{"formula": "AlFe2YSr2O7", "sg": "Ima2", "xc": "DFT-r2SCAN", "magnon velocity (minimum) [km s⁻¹]": 5.6}